Calculated properties

According to HSE06 (partly with r2SCAN force constants) + T-matrix and Boltzmann transport, lanthanum replacing carbon in 4H-carborundum (4H, La displaced from the h C lattice site, +2 charge state, 1 unpaired electron, no free-carrier scattering, defect density 1×10²⁰ /cm³, directional average) (remark: the same calculation in r2SCAN missed its lab check on dopants that give free carriers; leaves out scattering by the defect's spin or reorientation; from a small supercell, whose images affect the defect strongly) has a κ_lat at 300 K with the defects modeled as pure mass disorder of 154 W/m-K.

At the harmonic transition-state theory on RPBE//rev-vdW-DF2 level, CCHCHCCCHCHC* dissociation into CHCHCCCHCHC* and C* on Ir(100) shows a log10(k_f/s⁻¹) at 200 °C of -0.5, a log10(k_f/s⁻¹) at 300 °C of 2.0, a log10(k_f/s⁻¹) at 400 °C of 3.7 and a base-10 logarithm of the per-site reverse rate constant in s⁻¹ at 300 °C and unit coverages of -2.6.

According to r2SCAN+rVV10, the band of the Si-H stretch of SiH bonded to three Si (one mode per cell) beside the reacting site before the step SnH4(g) → SnH3* + H* (at two bonded surface atoms (bare Si and bare Si)) on otherwise H-covered Si(110) (1.3 nm² cell) has an avg. bond length (stretching bonds) of 1.496 Å and a Cartesian harmonic force constant k coupling the two atoms along their bond of 15.7 eV/Å².

According to RPBE//rev-vdW-DF2, breakdown of SiF₂(CH₃)₂ already adsorbed on platinum (111) into SiF₂CH₃* and CH₃* has an E_TS − E(gas-phase reactant) of 1.90 eV.